Calculated properties

crystal  symmetry  functional  result
monoclinic MnMoO(PO4)  C2/c  r2SCAN  shear modulus 61 GPa; Young's modulus 163 GPa
orthorhombic Y3MoN5  Pbcn  r2SCAN  formation energy -1.48 eV/atom